Simulation summary

We ran HISS on a Si dangling bond (backed by one Ge, one O and one Si) with added NH2 near the interface of HfO2/SiO2 on Si0.5Ge0.5(001) strained to Si (0.6 Å into the Si0.5Ge0.5 from interface 1, its upper (001) face against SiO2) (remark: one site in one model; shallow levels aren't counted; a lower structure may be missing) and found that its charge state with the lowest formation energy at every Fermi level in the Si0.5Ge0.5 gap is 0.00 e.

When Ge on Si's site near the interface of SiO2 on Si0.5Ge0.5(001) strained to Si (5.8 Å into the amorphous SiO2 from interface 1, at a site bonded to 4 O) is calculated with TASK (remark: one site in one model; shallow levels aren't counted), the charge state with the lowest formation energy at every Fermi level in the Si0.5Ge0.5 gap is 0.00 e.